Simulation summary

NaMgHBr2 (space group Pmmm); MACE-MPA-0 (machine-learned potential); lowest q = 0 optical phonon frequency ν_opt (minus sign if imaginary): 56.44 1/cm
CoAgAl2 (space group P4/mmm, tetragonal), under uniaxial strain of +2% in the [001] direction; rVV10; lowest q = 0 optical phonon frequency ν_opt (minus sign if imaginary): 78.05 1/cm
Li2TiWO6 (space group Pmm2, orthorhombic); CHGNet 0.3.0 (machine-learned potential); lowest q = 0 optical phonon frequency ν_opt (minus sign if imaginary): 59.64 1/cm
half-Heusler yttrium platinum bismuthide, under uniaxial strain of +2% in the [111] direction; r²SCAN; lowest q = 0 optical phonon frequency ν_opt (minus sign if imaginary): 103.5 1/cm
InGa4AlSb6 (space group Cm); PET-OMat-S (machine-learned potential); lowest q = 0 optical phonon frequency ν_opt (minus sign if imaginary): 36.69 1/cm
WSSe, sheet; MACE-MPA-0 (machine-learned potential); lowest q = 0 optical phonon frequency ν_opt (minus sign if imaginary): 176.4 1/cm
rock-salt zirconium nitride, (001) in-plane biaxial strain of -0.75%; PET-MAD-S 1.6 (machine-learned potential); lowest q = 0 optical phonon frequency ν_opt (minus sign if imaginary): 470.1 1/cm
Al4PAsSb2 (space group P3m1, trigonal), in the Ga4PAsSb2 lattice; PBEsol; lowest q = 0 optical phonon frequency ν_opt (minus sign if imaginary): 37.00 1/cm
NaBiPI (space group R3m, rhombohedral), in the AgBiPI lattice; PET-OMat-S (machine-learned potential); lowest q = 0 optical phonon frequency ν_opt (minus sign if imaginary): 67.81 1/cm
Nb2RuCu (space group P4mm, tetragonal); PBEsol; lowest q = 0 optical phonon frequency ν_opt (minus sign if imaginary): 147.9 1/cm
SrCa (space group P4/mmm, tetragonal); PBEsol; lowest q = 0 optical phonon frequency ν_opt (minus sign if imaginary): 109.0 1/cm
zinc-blende SiGe (space group F-43m), -1% biaxial strain in the (001) plane; PBE; lowest q = 0 optical phonon frequency ν_opt (minus sign if imaginary): 402.0 1/cm